DFT results

## As2Se3 in the amorphous state, reaction As-Se + H2O → As-OH + H-Se of one molecule with one As-Se bond, at one 2.4 Å bond picked as typical, with the attacked As bonded to 3 Se, and the leaving Se to 1 Se and 1 As at an angle of 97° to the bond
r2SCAN+rVV10 results
remark: this method missed its lab check on reaction energies; a learned potential made the glass
reaction energy relative to the gas-phase molecule and the pristine glass (negative = exothermic): 0.65 eV

## the reaction H2* → 2 H* on Si-terminated tetragonal MoSi2(112) precovered with 16.9 F per nm², 1.24 nm² cell
RPBE//rev-vdW-DF2 results
remark: the surface itself rearranges; the barrier may be too high, as the path starts above the reactants' lowest state; the layer rearranges into a higher form than its reference, and a lower one may exist; may include a further rebuilding of the surface; the saddle is mainly another motion than the bond's breaking
reaction barrier measured from the adsorbed reactant: 1.46 eV
reverse activation barrier from the separately adsorbed products: 1.39 eV

## m-zirconium oxide, complex of Ga replacing Zr and an O-site vacancy, charge +1, on the O site with 3 Zr at 2.05 to 2.16 Å, atom: O with 1 Ga at 1.99 Å and 3 Zr at 2.14 to 2.49 Å, 2.0 Å from the defect
r²SCAN results
net Bader charge on O in the ground state: -1.37 e
shift in the QTAIM atomic charge of O from its value in the defect-free crystal: -0.01 e

## Au (gold) (Fm-3m), pure shear stress on the (111) plane in the [11-2] direction
GGA-PBEsol results
remark: so low a stress is rough, and there may be a later peak
true stress in shear at 1.4% strain: 0.21 GPa
true stress in shear at 3.5% strain: 0.46 GPa
true stress in shear at 7% strain: 0.67 GPa
true stress in shear at 8.8% strain: 0.72 GPa
true stress in shear at 10.5% strain: 0.72 GPa
true stress in shear at 12.2% strain: 0.70 GPa

## Ru(0001) (clean surface), reaction Hf(NMe2)4 → C8H23HfN4* + H* (by C-H scission; Hf(NMe2)4 = tetrakis(dimethylamido)hafnium) at a full inhibitor layer of hexamethyldisilazane (bound by SiMe3(NHSiMe3) → Si2C6H18N* + ½ H2; 1.9 per nm²), surface cell area 1.57 nm²
r2SCAN+rVV10 results
remark: not checked against measurements; other bonds change too
saddle-point energy relative to the isolated reactants: -0.10 eV
ETS − EIS, with the adsorbed state as initial state (IS): 0.60 eV
change in transition-state energy on inhibition, inhibited minus uninhibited, most favourable site on each surface: 3.47 eV
reaction energy from the separated reactants to the adsorbed products: -1.09 eV

## gas-phase dissociative electron attachment e⁻ + B(SiMe3)Cl2 → B(SiMe3)Cl⁻ + Cl
CCSD(T)//ωB97X-D3(BJ) results
remark: not checked against measurements; a ground state's spin is unsure
thermochemical threshold Eth(0 K): 4.36 eV

## bare monoclinic HfO2(-111), band of the Mo-Cl stretch of Cl bonded to Mo (one mode per cell) at the reacting site after the step MoO2Cl2 → MoO2Cl* + Cl*, 1.3 nm² cell
r2SCAN+rVV10 results
remark: such values missed their lab check in r2SCAN+rVV10; the product may have lower forms
ν̃_harm: 414 cm⁻¹

## gaseous La(SH), name: (sulfanyl)lanthanum
ωB97M-V//ωB97X-D3(BJ) results
remark: spin-contaminated
E(anion, optimized) − E(anion, neutral geometry): -0.05 eV